Compound  Space group  Method  Remark  Result  lab value
LiNbO3  Cmcm  DFT (PBEsol)  -  ΔE (vs. R3c phase) 145.2 meV/atom; G_Hill 15.97 GPa; VRH-averaged elastic modulus E 44.64 GPa; Poisson's ratio (Voigt–Reuss–Hill average) 0.398; vL (polycrystal) 5.154 km s⁻¹  LiNbO3 (R3c): shear modulus 68 GPa, Young's modulus 170 GPa, longitudinal speed of sound 7.4 km/s; LiNbO3 (trigonal, R3c): Poisson's ratio 0.261 (single crystal, 298 K, Hill average of single-crystal constants, adiabatic, ultrasonic pulse)
LiTaO3  Cmcm  r2SCAN meta-GGA  doubtful: it includes the strain energy of another functional's geometry  ΔE (vs. R3c phase) 202.4 meV/atom  -